Computed values

crystal  space group  case  method  remark  result
rhodium aluminide  Pm-3m  randomly distributed Rh vacancies, 6.1 defects per 100 lattice sites, i.e. 12% of the Rh sublattice  LDA on PBEsol geometries  -  density of states at the Fermi level 0.25 states/(eV atom)
orthorhombic (oIII, Pca2_1) Hf0.25Zr0.75O2 with 1.56% of its oxygen sites left vacant without charge compensation  -  cell relaxed to zero stress, single Zr24Hf8O63 SQS, lowest-energy polarization inversion path found with no imposed uniformity, 32 f.u.  HSE06 on r2SCAN+rVV10 geometries  not checked against measurements; a path that begins at a vacancy wasn't tried  switching barrier 47.5 meV per formula unit
cubic rocksalt (B1) GaN with 8.33% ytterbium substitution on the cation sublattice  -  stress-free, Ga44Yb4N48 SQS supercell, one configuration  r2SCAN+rVV10  not checked against measurements  lattice constant a 4.269 Å
molybdenum  Im-3m  Te_Mo at the unstable stacking fault along the 1/2[11-1] slip path on (112)  DFT-r2SCAN  not checked against measurements  segregation energy (on the site nearest the fault plane, negative if bound) -1.208 eV
melt-quenched amorphous InGaZnO4 (quench rate 3 K/ps)  -  O atom (bonded to 2 In, 1 Ga and 1 Zn; 3.26 Å from the defect) at an O vacancy (charge 0; the missing O was bonded to 1 In, 1 Ga and 2 Zn; nearest metals In at 1.5 Å, Ga at 1.8 Å, Zn at 2.2 Å, Zn at 2.7 Å and Ga at 3.5 Å)  LAK on r2SCAN geometries  such values missed their lab check; a learned potential made the glass; includes a lasting rearrangement of the glass  quadrupole coupling C_Q of ¹⁷O 1.39 MHz
MeSO3H adsorbed on bare W(110)  -  undissociated, 0.88 molecules/nm²  r2SCAN+rVV10  at best metastable, as a reacted form is lower in r2SCAN+rVV10  shortest bond from adsorbate O to surface W 2.15 Å; largest change in O-H bond length on adsorption 0.066 Å; largest change in S-O bond length on adsorption -0.057 Å
gas-phase reaction cyclo[C(C(CH3)2)CHCHC(CH2)CHCH] → cyclo[C(C(CH2)(CH3))CHCHC(CH2)CHCH] + H  -  -  ωB97M(2)//PBE0-D3(BJ)  -  reaction enthalpy at 298 K 283.7 kJ/mol
fully oxygen-covered TiN(111), with the O adatoms extending the N sublattice and a third of them carrying H  -  F atom (bonded to Mo; F-Mo 1.85 Å; one of 2 alike) of intact adsorbed MoF6, surface coverage 1.08 nm⁻²  r2SCAN+rVV10  an idealized termination; may be in another magnetic state; a bond of the surface opens  height above the adsorbate-free surface's top heavy atom 4.7 Å